Calculated properties

OH⁻-induced splitting of Ti(OH)3-OTi(OH)3 (TiO2 model cluster) at its Ti–O bond under aqueous conditions (microsolvated by 2 additional H2O, c(etchant) = 1 mol/L, bond hydrolysis) was studied in r2SCAN-D4/SMD//B3LYP-D4 (remark: this method missed its lab check; the metal has fewer neighbors than in many solids, so may react far more easily than its film; the metal may hold too few waters; ωB97M-V's barriers on metals are below measured ones; forms with a further bridge, which can be much lower, were left out), where its ΔG‡(25 °C, largest rise from reactants or any earlier minimum) equals 44.1 kJ/mol and its log10(k_Eyring/s⁻¹) per bond at 25 °C with 1 mol/L etchant equals 5.1. Within ωB97M-V/C-PCM//B3LYP-D4, the aqueous cleavage of the Ge-Si bond of Ge(OH)F2-SiH3 (a cluster model of SiGe) by HF (3 further explicit waters, etchant at 1 mol/L, an alternative to the lowest path found, associative path) (remark: this method missed its lab check; ωB97M-V's barriers for Ge and SiGe are far above those from measured etch rates) is found to have a ΔG‡(25 °C, largest rise from reactants or any earlier minimum) of 200.1 kJ/mol. aqueous-phase Ge-O bond scission by H3PO4 in the SiGe oxide model cluster Ge(OH)3-OSiH3 (associative pathway, second alternative to the lowest one located, 2 additional explicit waters, etchant concentration 1 mol/L) was studied in ωB97M-V/C-PCM//B3LYP-D4 (remark: this method missed its lab check), where its ΔG‡(25 °C, largest rise from reactants or any earlier minimum) equals 57.7 kJ/mol. the aqueous cleavage of the Si-O bond of Si(CH2OH)(OH)2-OSiH3 (a cluster model of a low-k film or a silane's monolayer) by acid hydrolysis with H3O⁺ (3 further explicit waters, etchant at 1 mol/L, associative path) was studied in ωB97M-V/C-PCM//B3LYP-D4 (remark: this method missed its lab check; probably too high, as the hydronium must stay beside the bond), where its ΔG‡(25 °C, largest rise from reactants or any earlier minimum) equals 75.3 kJ/mol and its log10(k_Eyring/s⁻¹) per bond at 25 °C with 1 mol/L etchant equals -0.4. the aqueous cleavage of the Ge-O bond of Ge(GeH3)3-OH (a cluster model of germanium) by water (3 additional explicit water molecules, pure water, associative mechanism) was studied in r2SCAN-D4/SMD//B3LYP-D4 (remark: this method missed its lab check), where its ΔG‡(25 °C, largest rise from reactants or any earlier minimum) equals 99.6 kJ/mol and its log₁₀(k_TST/s⁻¹) per bond (pure H₂O, 25 °C) equals -4.7. the aqueous cleavage of the Si-Ge bond of Si(GeH3)(OH)F-GeH3 (a cluster model of SiGe) by HF (3 further explicit waters, etchant at 1 mol/L, associative path) was studied in PBE0-D3(BJ)/SMD//B3LYP-D4 (remark: this method missed its lab check; ωB97M-V's barriers for Ge and SiGe are far above those from measured etch rates), where its ΔG‡(25 °C, largest rise from reactants or any earlier minimum) equals 64.3 kJ/mol and its log10(k_Eyring/s⁻¹) per bond at 25 °C with 1 mol/L etchant equals 1.5. Within LC-ωPBE-D3(BJ)/SMD//B3LYP-D4, the aqueous cleavage of the Si-Si bond of Si(SiH3)3-SiH3 (a cluster model of silicon) by F⁻ with NH4⁺ (3 further explicit waters, etchant at 1 mol/L, its parts already together, direct path with no adduct) (remark: this method missed its lab check) is found to have a ΔG‡(25 °C, largest rise from reactants or any earlier minimum) of 156.0 kJ/mol and a log10 k (Eyring, per bond, k in s⁻¹, 25 °C, 1 M preassociated etchant) of -14.5. aqueous-phase acidic hydrolysis of the silicon–nitrogen bond by H3O⁺ in silicon nitride modeled as the Si(NH2)3-NH2 cluster (4 extra explicit H2O, [etchant] = 1 M, associative alternative to the lowest pathway found) was studied in ωB97M-V/C-PCM//B3LYP-D4 (remark: this method missed its lab check; a structure keeps a stray imaginary mode; ωB97M-V's Si-N barriers are far below those from measured etch rates), where its ΔG‡(25 °C, largest rise from reactants or any earlier minimum) equals 36.4 kJ/mol. Al–P bond oxidation in Al(OH)2(H2O)-PH2 (AlP cluster model) by aqueous H2O2 (microsolvated by 3 additional H2O, c(etchant) = 1 mol/L, oxidation in multiple steps) was studied in ωB97M-V/C-PCM//B3LYP-D4 (remark: this method missed its lab check; B3LYP-D4 and ωB97M-V disagree, so the saddle may be misplaced; probably too high, as this functional overestimates saddles with a long O-O bond; the metal has fewer neighbors than in many solids, so may react far more easily than its film; the metal may hold too few waters; ωB97M-V's barriers on metals are below measured ones), where its ΔG‡(25 °C, largest rise from reactants or any earlier minimum) equals 74.4 kJ/mol and its log10(k_Eyring/s⁻¹) per bond at 25 °C with 1 mol/L etchant equals -0.2. Within r2SCAN-D4/SMD//B3LYP-D4, the aqueous cleavage of the Si-O bond of Si(SiH3)3-OH (a cluster model of silicon) by acid hydrolysis with H3O⁺ (3 extra explicit H2O, [etchant] = 1 M, associative pathway) (remark: this method missed its lab check; rough, as its top isn't a saddle; probably too high, as the hydronium must stay beside the bond) is found to have a ΔG‡(25 °C, largest rise from reactants or any earlier minimum) of 81.0 kJ/mol and a log10(k_Eyring/s⁻¹) per bond at 25 °C with 1 mol/L etchant of -1.4. aqueous-phase scission of the germanium–oxygen bond in GeH(SiH3)2-OH (a molecular model for SiGe) by HCl (+3 explicit H2O, [preassociated etchant] = 1 M, direct path, no adduct, not the lowest found) was studied in r2SCAN-D4/SMD//B3LYP-D4 (remark: this method missed its lab check), where its ΔG‡(25 °C, largest rise from reactants or any earlier minimum) equals 29.8 kJ/mol. the reaction of OH⁻(aq) with the low-k SiOCH model cluster Si(OH)3-CH3 that cleaves the Si–C bond (A-type (associative) path, +1 explicit H2O, 1 M etchant) was studied in DLPNO-CCSD(T)/CBS//B3LYP-D4 plus ωB97M-V/SMD solvation (remark: this method missed its lab check; B3LYP-D4 and ωB97M-V disagree, so the saddle may be misplaced; with so few waters the barrier may be far off), where its ΔG‡(25 °C, largest rise from reactants or any earlier minimum) equals 113.5 kJ/mol and its log10(k_Eyring/s⁻¹) per bond at 25 °C with 1 mol/L etchant equals -7.1. the aqueous cleavage of the Ga-N bond of Ga(NH2)2(NH3)-NHGa(NH2)2(NH3) (a cluster model of GaN) by H2O2 (keeping its O-O bond) (3 further explicit waters, etchant at 1 mol/L, a path on which the metal first binds the new group) was studied in ωB97M-V/SMD//B3LYP-D4 (remark: this method missed its lab check; the metal has fewer neighbors than in many solids, so may react far more easily than its film; the metal may hold too few waters; ωB97M-V's barriers on metals are below measured ones; forms with a further bridge, which can be much lower, were left out), where its ΔG‡(25 °C, largest rise from reactants or any earlier minimum) equals 45.0 kJ/mol and its log10(k_Eyring/s⁻¹) per bond at 25 °C with 1 mol/L etchant equals 4.9. the scission of the Si-N bond of SiF3-NHSiH3 (a Si3N4 model cluster) by HF2⁻ in aqueous solution (2 extra explicit H2O, [etchant] = 1 M, associative alternative to the lowest pathway found) was studied in ωB97M-V/C-PCM//B3LYP-D4 (remark: this method missed its lab check; ωB97M-V's Si-N barriers are far below those from measured etch rates), where its ΔG‡(25 °C, largest rise from reactants or any earlier minimum) equals 28.5 kJ/mol. Within ωB97M-V/C-PCM//B3LYP-D4, the aqueous Sn(OH)3-OSn(OH)3 + F⁻ reaction (Sn–O cleavage, SnO2 cluster model) (no further explicit waters, etchant at 1 mol/L, an alternative to the lowest path found, a path on which the metal first binds the new group) (remark: this method missed its lab check; the metal has fewer neighbors than in many solids, so may react far more easily than its film; the metal may hold too few waters; with so few waters the barrier may be far off; ωB97M-V's barriers on metals are below measured ones; forms with a further bridge, which can be much lower, were left out) is found to have a ΔG‡(25 °C, largest rise from reactants or any earlier minimum) of 120.2 kJ/mol. the aqueous reaction Si(OH)F2-NHSiH3 + HF + H3PO4 (Si–N cleavage, silicon nitride cluster model) (3 extra explicit H2O, [preassociated etchant] = 1 M, associative alternative to the lowest-energy path found) was studied in r2SCAN-D4/SMD//B3LYP-D4 (remark: this method missed its lab check; rough, as a constrained structure stands in for a saddle; ωB97M-V's Si-N barriers are far below those from measured etch rates), where its ΔG‡(25 °C, largest rise from reactants or any earlier minimum) equals 40.5 kJ/mol. Within LC-ωPBE-D3(BJ)/SMD//B3LYP-D4, the aqueous cleavage of the Si-Si bond of SiHF-Si on an edge of a ten-atom silicon cage capped with H, as on a (100) face (a cluster model of silicon), by water (helped by H3PO4) (3 extra explicit H2O, [etchant] = 1 M, associative pathway) (remark: this method missed its lab check) is found to have a ΔG‡(25 °C, largest rise from reactants or any earlier minimum) of 102.3 kJ/mol and a log10(k_Eyring/s⁻¹) per bond at 25 °C with 1 mol/L etchant of -5.1. the oxidation of the Si-Ge linkage of the cluster SiH2(OH)-GeH3, modelling SiGe, by aqueous CH₃COOOH in the presence of HF (3 additional explicit waters, 1 M preassociated etchant, alternative (not the lowest) path, multistep oxidation) was studied in ωB97M-V/SMD//B3LYP-D4 (remark: this method missed its lab check; ωB97M-V's barriers for Ge and SiGe are far above those from measured etch rates), where its ΔG‡(25 °C, largest rise from reactants or any earlier minimum) equals 94.5 kJ/mol. the aqueous oxidation of the Zn-Te bond of Zn(OH)(H2O)2-TeH (a cluster model of ZnTe) by Br2 (3 further explicit waters, etchant at 1 mol/L, multistep oxidation) was studied in r2SCAN-D4/SMD//B3LYP-D4 (remark: this method missed its lab check; the metal has fewer neighbors than in many solids, so may react far more easily than its film; the metal may hold too few waters; ωB97M-V's barriers on metals are below measured ones), where its ΔG‡(25 °C, largest rise from reactants or any earlier minimum) equals 17.7 kJ/mol and its log10(k_Eyring/s⁻¹) per bond at 25 °C with 1 mol/L etchant equals 9.7. Within PBE0-D3(BJ)/SMD//B3LYP-D4, the oxidation of the Si–Ge bond in SiGe (modeled by the cluster SiH(GeH3)(OH)-GeH3) by H2O2 combined with HF in aqueous solution (+3 explicit H2O, [preassociated etchant] = 1 M, stepwise oxidation) (remark: this method missed its lab check; ωB97M-V's barriers for Ge and SiGe are far above those from measured etch rates) is found to have a ΔG‡(25 °C, largest rise from reactants or any earlier minimum) of 77.5 kJ/mol and a log10 k (Eyring, per bond, k in s⁻¹, 25 °C, 1 M preassociated etchant) of -0.8. the aqueous cleavage of the Si-P bond of SiF3-PH2 (a cluster model of phosphorus-doped silicon) by HF (3 extra explicit H2O, [etchant] = 1 M, associative pathway) was studied in LC-ωPBE-D3(BJ)/SMD//B3LYP-D4 (remark: this method missed its lab check), where its ΔG‡(25 °C, largest rise from reactants or any earlier minimum) equals 37.7 kJ/mol and its log10(k_Eyring/s⁻¹) per bond at 25 °C with 1 mol/L etchant equals 6.2. Ge–O bond cleavage in Ge(OH)F2-OSiH3 (a cluster model of SiGe oxide) by aqueous OH⁻ (3 extra explicit H2O, [etchant] = 1 M, associative pathway) was studied in ωB97M-V/SMD//B3LYP-D4 (remark: this method missed its lab check), where its ΔG‡(25 °C, largest rise from reactants or any earlier minimum) equals 55.7 kJ/mol and its log10(k_Eyring/s⁻¹) per bond at 25 °C with 1 mol/L etchant equals 3.0. cleavage of the Si-O bond in Si(CH2OH)(OH)2-OSiH3 by aqueous HF2⁻, a cluster model for low-k dielectrics and silane monolayers (3 extra explicit H2O, [etchant] = 1 M, associative pathway) was studied in r2SCAN-D4/SMD//B3LYP-D4 (remark: this method missed its lab check), where its ΔG‡(25 °C, largest rise from reactants or any earlier minimum) equals 34.8 kJ/mol and its log10(k_Eyring/s⁻¹) per bond at 25 °C with 1 mol/L etchant equals 6.7. the reaction of H3O⁺(aq) with the SiGe model cluster GeH(OH)2-SiH3 that hydrolyzes the Ge–Si bond (microsolvated by 3 extra waters, 1 mol/L etchant, direct reaction without forming an adduct, not the most favorable path found) was studied in ωB97M-V/SMD//B3LYP-D4 (remark: this method missed its lab check; probably too high, as the hydronium must stay beside the bond; ωB97M-V's barriers for Ge and SiGe are far above those from measured etch rates), where its ΔG‡(25 °C, largest rise from reactants or any earlier minimum) equals 215.8 kJ/mol. the aqueous cleavage of the Si-N bond of Si(OH)3-NHSiF3 (a cluster model of silicon nitride) by water (helped by H3PO4) (3 further explicit waters, etchant at 1 mol/L, associative path) was studied in ωB97M-V/C-PCM//B3LYP-D4 (remark: this method missed its lab check; ωB97M-V's Si-N barriers are far below those from measured etch rates), where its ΔG‡(25 °C, largest rise from reactants or any earlier minimum) equals 83.9 kJ/mol and its log10(k_Eyring/s⁻¹) per bond at 25 °C with 1 mol/L etchant equals -1.9. aqueous-phase scission of the scandium–nitrogen bond in ScF2(H2O)-NHSc(OH)2(H2O) (a molecular model for ScN) by H3PO4 (3 addl. explicit H2O, 1 M etchant, alt. path (not lowest found), ligand association at the metal first) was studied in ωB97M-V/C-PCM//B3LYP-D4 (remark: this method missed its lab check; the metal has fewer neighbors than in many solids, so may react far more easily than its film; the metal may hold too few waters; ωB97M-V's barriers on metals are below measured ones; forms with a further bridge, which can be much lower, were left out), where its ΔG‡(25 °C, largest rise from reactants or any earlier minimum) equals 64.2 kJ/mol. Within r2SCAN-D4/SMD//B3LYP-D4, the aqueous cleavage of the Si-N bond of Si(OH)3-NHSi(NH2)3 (a cluster model of silicon nitride) by water (3 further explicit waters, in pure water, an alternative to the lowest path found, associative path) (remark: this method missed its lab check; ωB97M-V's Si-N barriers are far below those from measured etch rates) is found to have a ΔG‡(25 °C, largest rise from reactants or any earlier minimum) of 69.6 kJ/mol. Within ωB97M-V/C-PCM//B3LYP-D4, rupture of the silicon–carbon bond of the low-k organosilicate model compound Si(OH)3-CH3 by the F⁻ anion in an aqueous medium (explicit solvation +4 H2O, 1 M etchant, an alternative to the best path found, dissociative) (remark: this method missed its lab check; rough, as a constrained structure stands in for a saddle) is found to have a ΔG‡(25 °C, largest rise from reactants or any earlier minimum) of 197.6 kJ/mol. the Ga-N bond-breaking step in wet etching of GaN (modeled by the Ga(OH)F(H2O)-NHGa(OH)2(H2O) cluster) by liquid water (hydrolysis in pure water, 3 additional explicit water molecules) was studied in ωB97M-V/C-PCM//B3LYP-D4 (remark: this method missed its lab check; the metal has fewer neighbors than in many solids, so may react far more easily than its film; the metal may hold too few waters; ωB97M-V's barriers on metals are below measured ones; forms with a further bridge, which can be much lower, were left out), where its ΔG‡(25 °C, largest rise from reactants or any earlier minimum) equals 44.3 kJ/mol and its log₁₀(k_TST/s⁻¹) per bond (pure H₂O, 25 °C) equals 5.0. Within ωB97M-V/SMD//B3LYP-D4, the Si–Cl bond-breaking reaction in water between HF and the Si(SiH3)3–Cl cluster model of halogen-etched Si (3 extra explicit H2O, [etchant] = 1 M, associative pathway) (remark: this method missed its lab check; a lower path may exist) is found to have a ΔG‡(25 °C, largest rise from reactants or any earlier minimum) of 26.6 kJ/mol, a log10(k_Eyring/s⁻¹) per bond at 25 °C with 1 mol/L etchant of 8.1 and a log10 of the bimolecular Eyring rate constant per bond (L mol⁻¹ s⁻¹, 25 °C, dilute limit) of 8.1. Within r2SCAN-D4/SMD//B3LYP-D4, the aqueous oxidation of the Si-H bond of SiH(CH3)2-H (a cluster model of hydrogen-rich SiC or SiCO) by HO2⁻ (3 further explicit waters, etchant at 1 mol/L, an alternative to the lowest path found, multistep oxidation) (remark: this method missed its lab check) is found to have a ΔG‡(25 °C, largest rise from reactants or any earlier minimum) of 56.6 kJ/mol. OH⁻-induced splitting of SiH(GeH3)(SiH3)-GeH3 (SiGe model cluster) at its Si–Ge bond under aqueous conditions (3 extra explicit H2O, [etchant] = 1 M, associative pathway) was studied in ωB97M-V/SMD//B3LYP-D4 (remark: this method missed its lab check; ωB97M-V's barriers for Ge and SiGe are far above those from measured etch rates), where its ΔG‡(25 °C, largest rise from reactants or any earlier minimum) equals 51.9 kJ/mol, its log10(k_Eyring/s⁻¹) per bond at 25 °C with 1 mol/L etchant equals 3.7 and its log10 of the bimolecular Eyring rate constant per bond (L mol⁻¹ s⁻¹, 25 °C, dilute limit) equals 3.7.